First-principles data

DD-PBE0 on HSE06 geometries predicts that N on O's site next to S on O's site in monoclinic HfO2 [P21/c] (charge 0, spin 1/2, on the O site with 4 Hf at a mean 2.20 Å and the O site with 3 Hf at a mean 2.08 Å, about C1 symmetry, nucleus: Hf with 6 O at 2.04 to 2.25 Å and 1 N at 2.33 Å, 2.33 Å from the atom with the most spin) (remark: this charge is never the stable one; the isotropic part lacks core polarization) has a Hf-177 isotropic HFCC of 52.1 MHz and a dipolar ¹⁷⁷Hf hyperfine coupling constant T (A∥ = a_iso + 2T) of 8.02 MHz. rev-vdW-DF2 predicts that the band of the bend of OH bonded to Si (mixed with the Si-O stretch of OH bonded to Si; motion of the slab's own bonds; one mode per cell) at the reacting site before the step O-H* + Ir(MeCp)(chd) → O-Ir(chd)* + MeCpH (chd = 1,3-cyclohexadiene) on hydroxylated α-cristobalite SiO₂(101) (single silanols, 4.9 OH/nm²) (1.6 nm² cell) (remark: such values missed their lab check in r2SCAN+rVV10) has a harmonic vibrational wavenumber ν̃ of 975 1/cm.